Calculated properties

Task: estimate the MACE-MPA-0 (machine-learned potential) result for cubic HfNiZn2 in F-43m, #216.
Answer: shear modulus (VRH average) 38.87 GPa, Hill-averaged Young's modulus 106.0 GPa, stiffness matrix element C11 155.1 GPa, stiffness matrix element C12 116.6 GPa, stiffness matrix element C44 61.92 GPa and polycrystalline Poisson's ratio ν (Hill average) 0.363

Task: estimate the WC result for triclinic ZnIn3PTe4 in P1, #1.
Answer: calculated energy gap 0.7 eV

Q: What does PET-OMat-S (machine-learned potential) give for rhombohedral ordered ZnS0.25Se0.25Te0.5 in R3m, #160?
A: The volume is 26 A^3/atom.

Task: estimate the MACE-MPA-0 (machine-learned potential) result for tetragonal Sc4ZrHg in P4/mmm, #123.
Answer: maximum phonon frequency at Γ (simulation cell) 187.7 1/cm

Task: estimate the HISS result for orthorhombic CoRhFeGa in Pmmm, #47.
Answer: density of states within about 0.4 eV of the Fermi energy 0.200 states/eV per atom, spin polarization ratio near the Fermi energy 14.27 %, largest atomic spin magnetic moment 3.475 μ_B and mixing enthalpy with respect to P4/mmm Co2FeGa and P4/mmm Rh2FeGa -45.31 meV per atom

Q: What does HSE give for NaAlMo2O8 in P-3m1?
A: The calculated energy gap is 5.5 eV.
In the lab, NaAlMo2O8 (monoclinic, C2/c) shows an optical gap of 4.5 eV (ceramic, diffuse reflectance).

Task: estimate the GGA-PBEsol result for rhombohedral BaLaNO in R3m, #160 (remark: doubtful).
Answer: direction-averaged optical dielectric constant 6.848 and mean long-wavelength refractive index 2.617

Task: estimate the r²SCAN result for AuPd in P3m1.
Answer: basal-plane ρλ 8.034 10⁻¹⁶ Ω m² and ρλ figure of merit for c-axis transport 17.19 10⁻¹⁶ Ω m²

Task: estimate the HSEsol result for Ta2V2GeSi in P4mm.
Answer: calculated energy gap 0.0 eV

Task: estimate the GGA-PBEsol result for tetragonal MgPt2In in I4/mmm, #139.
Answer: density of states within about 0.2 eV of the Fermi energy 0.234 states/eV per atom and average band velocity magnitude at EF 10.42 10⁵ m/s

Q: What does HSE give for CuAuZnSnSe4 in I-4?
A: The electron band mass is 0.05 m₀.

Task: estimate the GGA-PBEsol result for rhombohedral Sc4Ir3 in R-3m, #166 (remark: without LO-TO splitting).
Answer: maximum zone-center phonon frequency (no LO-TO splitting) 279 1/cm

Q: What does GGA-PBEsol give for TiHfCu2Ge4 in P4mm?
A: The volume is 15 A^3/atom.

Task: estimate the HSE result for ReNi2 in Cmcm.
Answer: volume 12 A^3/atom

Q: What does mBJ give for trigonal ordered CdS0.25Se0.5Te0.25 in P3m1, #156?
A: The direction-averaged hole mass mh (harmonic mean) is 0.445 m₀.

Task: estimate the r2SCAN+rVV10 result for NbMo2Si6 in C222 (-2% biaxial strain in the (001) plane).
Answer: calculated energy gap 0.0 eV